Computed values

Compound, Case, Theory, Remark, Result
CHCH(CH)O adsorbed on Ir(211), -, RPBE//rev-vdW-DF2, the same calculation in rev-vdW-DF2 missed its lab check, "formation energy (against CH4(g), H2O(g) and H2(g)) 4.47 eV"
HCOO on Rh(111) with 3.0 preadsorbed CH2CHCH2 per nm², 1.01 nm² cell, optB88-vdW//rev-vdW-DF2, the same calculation in rev-vdW-DF2 missed its lab check on clean surfaces, "formation energy (against H2O(g), CH4(g) and H2(g)) 0.89 eV; change in adsorption energy from the clean surface (positive if weaker) -0.09 eV"
N vacancy in the near-interface region of Si3N4 on polar-face GaN, "5.5 Å into the amorphous Si3N4 from interface 1, the Ga face, (0001), of GaN against Si3N4, at a site bonded to 3 Si, Fermi level at the VBM of GaN, against N2 molecules", r2SCAN, one site in one model; includes a wider rearrangement of the stack; the defect moves or rebonds away from this site; not converged with the cell's size; not checked against measurements, formation energy (charge -1) 4.07 eV
surface-bound CH2 on silicon-terminated Mo3Si(110), -, rev-vdW-DF2, this method missed its lab check, formation energy (against CH4(g) and H2(g)) 0.89 eV
N* on Si-terminated Mo5Si3(110) (* = surface-bound atom), -, RPBE//rev-vdW-DF2, the same calculation in rev-vdW-DF2 missed its lab check, formation energy (against NH3(g) and H2(g)) 0.26 eV
atomic oxygen adsorbed on the Mo(110) surface at a cyclopentadienyl precoverage of 1.7 nm⁻², 1.75 nm² cell, RPBE//rev-vdW-DF2, the same calculation in rev-vdW-DF2 missed its lab check on clean surfaces, formation energy (against H2O(g) and H2(g)) -1.29 eV
N_O in a-InGaZnO4, "at an O site originally bonded to Ga at 1.85 Å, Ga at 1.86 Å, Zn at 2.11 Å, Fermi level at the conduction band minimum, against ½N2 and ½O2", DD-PBE0, "a learned potential made the glass; not checked against measurements, and a related check on crystals missed; one site in one model; includes a lasting rearrangement of the glass", formation energy (charge +1) 5.59 eV
O at an interstitial site in amorphous In-Ga-Zn oxide (In:Ga:Zn = 1:3:2 at. ratio), "at a site where it rests at charge 0 as a peroxide ion, with O bonded to Zn at 2.06 Å, In at 2.16 Å, Zn at 2.17 Å, and O bonded to Zn at 1.94 Å, Zn at 1.99 Å, Fermi level at the conduction band minimum, against ½O2", HSE06, "a learned potential made the glass; not checked against measurements, and a related check on crystals missed; a single hole may be bound too weakly; one site in one model", formation energy (charge -1) 0.19 eV
SiH adsorbed on Ni/Si-terminated NiSi(111), -, r2SCAN+rVV10//rev-vdW-DF2, the same calculation in rev-vdW-DF2 missed its lab check, formation energy (against SiH4(g) and H2(g)) -1.21 eV
surface-bound OSiO on aluminum-terminated RuAl(100), -, rev-vdW-DF2, this method missed its lab check, "formation energy (against H2O(g), SiH4(g) and H2(g)) -3.22 eV"
Ru(0001) with adsorbed CH3N(CH2)CH3, -, rev-vdW-DF2, this method missed its lab check, "formation energy (against CH4(g), NH3(g) and H2(g)) 1.54 eV"
SiH3SiH on Si-terminated tetragonal WSi2(112), -, rev-vdW-DF2, this method missed its lab check, formation energy (against SiH4(g) and H2(g)) -0.84 eV
surface-bound SiClF2 on silicon-terminated NiSi2(111), -, r2SCAN+rVV10//rev-vdW-DF2, the same calculation in rev-vdW-DF2 missed its lab check, "formation energy (against HF(g), SiH4(g), HCl(g) and H2(g)) -4.31 eV"
AlH(N(CH3)3) adsorbed at the Al/Sc-terminated (111) face of Al3Sc, -, r2SCAN+rVV10//rev-vdW-DF2, the same calculation in rev-vdW-DF2 missed its lab check, "formation energy (against Al(s), CH4(g), NH3(g) and H2(g)) 1.69 eV"
cyclic surface species [CCCHCHCHCH] on the Al termination of Al3Ti(110), -, RPBE//rev-vdW-DF2, the same calculation in rev-vdW-DF2 missed its lab check, formation energy (against CH4(g) and H2(g)) 8.48 eV
COOH adsorbed on Ru/Si-terminated CsCl-type RuSi(110), -, RPBE//rev-vdW-DF2, the same calculation in rev-vdW-DF2 missed its lab check, "formation energy (against H2O(g), CH4(g) and H2(g)) 2.27 eV"
single N2 molecule in an interstitial position in amorphous 1:1 In-Ga oxide, "at a site beside a void where it rests at charge 0 as an N2 molecule, with N bonded to In at 2.50 Å, and N bonded to no metal, Fermi level at the conduction band minimum, against N2 gas", HSE06, a learned potential made the glass; not checked against measurements; without dispersion; one site in one model, formation energy (charge 0) 1.58 eV
F on O's site in amorphous In-Ga-Zn oxide (In:Ga:Zn = 3:1:2), "mean over sites, Fermi level at the conduction band minimum, against ½F2 and ½O2", HSE06, a learned potential made the glass; not checked against measurements; some sites trap no further electrons, formation energy (charge +1) -1.02 eV
surface-bound CH2C on silicon-terminated TaSi2(10-12), -, RPBE//rev-vdW-DF2, the same calculation in rev-vdW-DF2 missed its lab check, formation energy (against CH4(g) and H2(g)) 2.58 eV
Cu(111) with adsorbed CHC(CF3)O, -, optB88-vdW//rev-vdW-DF2, the same calculation in rev-vdW-DF2 missed its lab check, "formation energy (against CH4(g), H2O(g), HF(g) and H2(g)) 5.45 eV"
an O vacancy near the interface of amorphous SiO2 on amorphous InGaZnO4 (model 2), "1.7 Å into the amorphous SiO2 from interface 1, at a site bonded to 2 Si, Fermi level at the VBM of amorphous InGaZnO4, against O2 molecules", HISS, one site in one model; a nearby site is lower; a lower state of another sort isn't counted; includes a wider rearrangement of the stack; not converged with the cell's size; not checked against measurements, formation energy (charge +1) 3.62 eV
Ti(N(CH3)2)2Cl adsorbed on Al-terminated γ-TiAl(110), -, optB88-vdW//rev-vdW-DF2, the same calculation in rev-vdW-DF2 missed its lab check, "formation energy (against Ti(s), CH4(g), NH3(g), HCl(g) and H2(g)) -1.00 eV"
Ni(111) with adsorbed CNC, -, RPBE//rev-vdW-DF2, the same calculation in rev-vdW-DF2 missed its lab check, "formation energy (against CH4(g), NH3(g) and H2(g)) 5.55 eV"
Al(CH3)Cp adsorbed on Al/Rh-terminated RhAl(110), -, rev-vdW-DF2, this method missed its lab check, "formation energy (against Al(s), CH4(g) and H2(g)) 3.91 eV"
O_i in a-In-Zn-O (In:Zn = 2:1), "at a site where it rests at charge 0 as a peroxide ion, with O bonded to Zn at 2.08 Å, In at 2.18 Å, In at 2.44 Å, and O bonded to In at 2.26 Å, In at 2.27 Å, Fermi level at the conduction band minimum, against ½O2", HSE06, "a learned potential made the glass; not checked against measurements, and a related check on crystals missed; a single hole may be bound too weakly; one site in one model; includes a lasting rearrangement of the glass", formation energy (charge -1) 0.89 eV
cyclo[C(CH2CH3)CH2CH2CH2CH2] surface species on cobalt (0001), -, rev-vdW-DF2, this method missed its lab check, formation energy (against CH4(g) and H2(g)) 5.02 eV
Cl at an interstitial site in amorphous In-Ga-Zn oxide (In:Ga:Zn = 2:2:1 at. ratio), "at a site where it rests at charge -1 as a chloride ion, with Cl bonded to Zn at 2.40 Å, In at 2.54 Å, Fermi level at the conduction band minimum, against ½Cl2", HISS, a learned potential made the glass; not checked against measurements; one site in one model; includes a lasting rearrangement of the glass, formation energy (charge -1) -1.01 eV
an interstitial N2 molecule in amorphous In-Ga-Zn oxide (In:Ga:Zn = 4:2:3), "mean over sites beside voids, Fermi level at the conduction band minimum, against N2 gas", DD-PBE0, a learned potential made the glass; not checked against measurements; without dispersion, formation energy (charge 0) 1.69 eV
SiCl2SiCl3 adsorbed on Mo/Si-terminated tetragonal MoSi2(110), -, optB88-vdW//rev-vdW-DF2, the same calculation in rev-vdW-DF2 missed its lab check, "formation energy (against HCl(g), SiH4(g) and H2(g)) -6.44 eV"
Ti(CH3) adsorbate on the silicon-terminated (111) face of TiSi2 in the C54 structure, -, RPBE//rev-vdW-DF2, the same calculation in rev-vdW-DF2 missed its lab check, "formation energy (against Ti(s), CH4(g) and H2(g)) 0.11 eV"
(CH3)3CN bound to the (001) face of β-Mo2N terminated by both molybdenum and nitrogen, -, rev-vdW-DF2, this method missed its lab check, "formation energy (against CH4(g), NH3(g) and H2(g)) 1.37 eV"
F_O in amorphous In-Ga-Zn-O (In:Ga:Zn = 2:1:2), "at an O site originally bonded to Zn at 2.00 Å, Zn at 2.10 Å, In at 2.15 Å, In at 2.18 Å, Fermi level at the conduction band minimum, against ½F2 and ½O2", HSE06 (relaxed in HSE06), a learned potential made the glass; not checked against measurements; one site in one model, formation energy (charge +1) -1.14 eV